CuIrSc (Cmcm) | HSEsol+SOC | mean atomic volume: 15.6 A^3/atom
CdPd2Pt (P4/mmm) | GGA-PBEsol (remark: without LO-TO splitting) | highest Γ-point phonon frequency: 207 cm-1
Nb2TaV3 (R-3m) | r2SCAN+D3(BJ)-ATM | mean atomic volume: 15.9 A^3/atom
O2RbSc (P63/mmc) | GW (G0W0 from r2SCAN) | theoretical lowest direct band-gap energy E_dir: 6.070 eV
Ca3PbF8 (Pm-3m) | rMS-RPBEl | heat of formation: -3.34 eV/atom
Pb3SSe2SnTe (Pmm2) | r²SCAN | theoretical VBM–CBM gap: 0.50 eV
AlNiPt2 (P4/mmm) | optPBE-vdW | softest optical mode frequency at q = 0 (negative if unstable): 70.46 cm-1
Cu2Pd (C2/m), at 8 GPa | r²SCAN | N(E) within ~0.2 eV of EF: 0.303 states/eV per atom
Rb2CuAuC4 (Pmmm), at 1.5 GPa | r²SCAN | theoretical VBM–CBM gap: 1.75 eV
MgAs2O4 (C2/m) | r²SCAN | theoretical density: 3.755 g/cm^3 | mean nearest-neighbor separation: 1.836 Å | lattice constant b: 3.019 Å | β (conventional cell): 113.8 ° | mean bond length at the As site for 3-fold coordination: 1.852 Å
Ca2Al3 (Fdd2) | HSE | N(E) within ~0.2 eV of EF: 0.370 states/eV per atom
CN (Pnnm), -3% biaxial strain in the (010) plane | PET-OMat-S (machine-learned potential) | softest optical mode frequency at q = 0 (negative if unstable): 302.6 cm-1
NaAg2ScCl6 (R-3), +2% uniaxial strain along [1-100] | DD-r2SCANH | theoretical lowest direct band-gap energy E_dir: 6.160 eV
C16 NiZr2 | PET-OMat-S (machine-learned potential) (remark: without LO-TO splitting) | highest Γ-point phonon frequency: 206 cm-1
CoPdPt2 (P-1) | LDA | N(E) within ~0.4 eV of EF: 1.340 states/eV per atom | spin polarization near EF: -47.93 % | largest on-site spin moment: 1.950 μB
LaO2 (C2/m) | r²SCAN | minimum La–neighbor distance d_min: 2.404 Å
chalcopyrite CdSnAs2 (I-42d), +1.6% biaxial strain in the (110) plane, other dimensions held | MACE-MPA-0+D3(BJ) (machine-learned potential) | elastic strain energy: 5.393 meV per atom | direction-averaged in-plane stress σip (positive for tension): 1.820 GPa
Sr2Cd2SiGe (P4mm) | r²SCAN | mean atomic volume: 26.1 A^3/atom
α-cristobalite silicon dioxide (P41212), +1% biaxial strain in the (100) plane | HSE | theoretical VBM–CBM gap: 7.37 eV [experiment: unstrained SiO2 (quartz, P3121): band gap 9.0 eV (approximate)]
GeIrNb (P-6m2) | HSE | bulk modulus B0: 252 GPa
Sr2LaBiO6 (R-3) | HSE | mean atomic volume: 16.0 A^3/atom
AgInLaSr (P4mm), on the lattice of SrMgLaIn | LAK | N(E) within ~0.2 eV of EF: 0.771 states/eV per atom
As2Cs5Cu (R-3m) | r2SCAN+D3(BJ)-ATM | heat of formation: -0.45 eV/atom
AuGa3Sc3Si2 (P-62m) | PET-OMat-S (machine-learned potential) | elastic stiffness coefficient c44: 42.83 GPa | Poisson's ratio (Voigt–Reuss–Hill average): 0.382 | isotropic aggregate VP: 4.401 km/s | transverse elastic wave velocity in the polycrystal: 1.921 km/s | θD from the mean sound velocity: 247.4 K